DFT-r2SCAN predicts that gold interstitial in amorphous HfSiO4 (charge +3, Fermi level at mid-gap, mean over cells' lowest sites) (remark: not checked against measurements; a learned potential made the glass) has a solution energy with respect to elemental bulk Au of 5.85 eV and a solution energy referenced to the isolated Au atom of 2.43 eV.
PBEsol on r2SCAN geometries predicts that substitutional Pt on the Mo site in MoP (P-6m2) (rich limits set by the pure elements or spontaneous vacancies, ignoring other compounds) (remark: not checked against measurements) has a dissolution energy of Pt from bulk Pt (Mo-rich) of 2.15 eV and a dissolution energy of Pt from bulk Pt (P-rich) of 0.62 eV.
DFT-r2SCAN predicts that interstitial Ni in Nb4N3 (I4/mmm) (remark: not checked against measurements) has a Ni defect formation energy (reference: elemental bulk Ni) of 2.06 eV.
DD-PBE0 on r2SCAN geometries gives an extra Ti atom in organosilicate glass (SiCOH) with two methyl groups to three Si (charge 0, mean over cells' lowest sites) (remark: not checked against measurements; the glass is a bond-switching model; this method may prefer other sites) a solution energy referenced to the isolated Ti atom of -1.65 eV.
PBEsol on r2SCAN geometries gives substitutional Sc on the Mo site in MoN (Pnma) (rich limits set by the pure elements or spontaneous vacancies, ignoring other compounds) (remark: not checked against measurements; the perfect host can distort, which makes this less sure) a dissolution energy of Sc from bulk Sc (Mo-rich) of -2.49 eV and a dissolution energy of Sc from bulk Sc (N-rich) of -3.56 eV.
DFT-r2SCAN gives one P atom captured by the Al monovacancy in Mo3Al (Pm-3n) (P next to 12 Mo, including the vacancy's formation, P taken from P2 gas, removed Al referred to the pure element) (remark: not checked against measurements) a solution energy without ZPE correction of -0.78 eV and a zero-point-corrected energy of solution ΔE_sol of -0.76 eV.
RPBE on r2SCAN geometries predicts that Ag on Hf's site in HfC (Fm-3m) (remark: not checked against measurements) has a solution energy of Ag relative to bulk Ag and bulk Hf of 7.33 eV.
RPBE on rescaled r2SCAN geometries gives F trapped at a vacancy of Si in IrSi (Pnma) (F next to 4 Ir, including the vacancy's formation, F taken from HF with release of H2, removed Si referred to the pure element) (remark: not checked against measurements) a solution energy without ZPE correction of 4.75 eV and a heat of solution with the ZPE correction calculated in r2SCAN of 4.68 eV.
rev-vdW-DF2 on r2SCAN+rVV10 geometries predicts that one Ar atom in LaAlO3 in non-crystalline form (at one cell's lowest site, centred 1.93 Å from the nearest atom of the undisturbed glass, closest contact Ar to O 2.83 Å) (remark: not checked against measurements; a learned potential made the glass; bonds of the glass change) has an insertion energy (from the gas phase, negative when bound) of 1.01 eV.
optB86b-vdW on r2SCAN geometries gives interstitial Be in Ta4N5 (I4/m) (remark: not checked against measurements) a Be defect formation energy (reference: elemental bulk Be) of 0.61 eV.
RPBE on rescaled r2SCAN geometries predicts that one Br atom captured by the Al monovacancy in TiAl (P4/mmm) (Br next to 8 Ti and 4 Al, including the vacancy's formation, Br taken from HBr with release of H2, removed Al referred to the pure element) (remark: not checked against measurements; run without spin, though r2SCAN would give the crystal moments) has a solution energy without ZPE correction of 2.92 eV and a heat of solution with the ZPE correction calculated in r2SCAN of 2.91 eV.
optB86b-vdW on r2SCAN geometries predicts that substitutional Cd on the Ta site in TaN (P-62m) (the lowest of the inequivalent sites, rich limits set by the pure elements or spontaneous vacancies, ignoring other compounds) (remark: not checked against measurements; may not be converged with the cell's size) has a dissolution energy of Cd from bulk Cd (Ta-rich) of 4.17 eV and a dissolution energy of Cd from bulk Cd (N-rich) of 1.49 eV.
PBEsol on rescaled r2SCAN geometries predicts that interstitial B in RuO2 (P4_2/mnm) (most stable site, B next to 4 O, B taken from B2H6 with release of H2) (remark: not checked against measurements; run without spin, though r2SCAN would give the crystal moments) has a solution energy without ZPE correction of -1.48 eV and a heat of solution with the ZPE correction calculated in r2SCAN of -1.76 eV.
RPBE on r2SCAN geometries predicts that substitutional La on the Ru site in RuAl (Pm-3m) (rich limits set by the pure elements or spontaneous vacancies, ignoring other compounds) (remark: not checked against measurements) has a dissolution energy of La from bulk La (Ru-rich) of 2.82 eV and a dissolution energy of La from bulk La (Al-rich) of 1.55 eV.
RPBE on r2SCAN geometries predicts that substitutional Ir on the Si site in TiSi2 (Cmcm) (the lowest of the inequivalent sites, rich limits set by the pure elements or spontaneous vacancies, ignoring other compounds) (remark: not checked against measurements) has a dissolution energy of Ir from bulk Ir (Ti-rich) of -1.28 eV and a dissolution energy of Ir from bulk Ir (Si-rich) of -0.60 eV.
DFT-r2SCAN gives substitutional Re on the Al site in Ta2AlC (P6_3/mmc) (remark: not checked against measurements) a solution energy of Re relative to bulk Re and bulk Al of 1.28 eV.
DFT-r2SCAN gives interstitial V in MoSi2 (I4/mmm) (remark: not checked against measurements; may not be converged with the cell's size) a V defect formation energy (reference: elemental bulk V) of 5.89 eV.
RPBE on r2SCAN geometries gives substitutional Sn on the Ru site in Ru2Al3 (I4/mmm) (remark: not checked against measurements) a solution energy of Sn relative to bulk Sn and bulk Ru of 2.71 eV.
optB86b-vdW on r2SCAN geometries predicts that Ga on N's site in VN (P-6m2) (remark: not checked against measurements) has a heat of solution of gallium (references: bulk Ga, N2) of 8.79 eV.
DD-PBE0 on r2SCAN geometries gives an extra Ti atom in fluorosilicate glass (SiOF) with 7% F (charge +3, Fermi level at mid-gap, mean over cells' lowest sites) (remark: not checked against measurements; the glass is a bond-switching model) a solution energy referenced to the isolated Ti atom of -1.59 eV.
RPBE on r2SCAN geometries gives substitutional Pt on the N site in NbN (P-6m2) (remark: not checked against measurements) a heat of solution of platinum (references: bulk Pt, N2) of 8.23 eV.
optB86b-vdW on r2SCAN geometries gives interstitial Os in NbSi2 (P6_222) (remark: not checked against measurements) an Os defect formation energy (reference: elemental bulk Os) of 3.04 eV.
DFT-r2SCAN gives substitutional W on the Mo site in Mo3Si (Pm-3n) (rich limits set by the pure elements or spontaneous vacancies, ignoring other compounds) (remark: not checked against measurements) a dissolution energy of W from bulk W (Mo-rich) of 0.36 eV and a dissolution energy of W from bulk W (Si-rich) of -0.08 eV.
DFT-r2SCAN gives substitutional La on the Ti site in TiB2 (P6/mmm) (rich limits set by the pure elements or spontaneous vacancies, ignoring other compounds) (remark: not checked against measurements; may not be converged with the cell's size) a dissolution energy of La from bulk La (Ti-rich) of 7.57 eV and a dissolution energy of La from bulk La (B-rich) of 4.21 eV.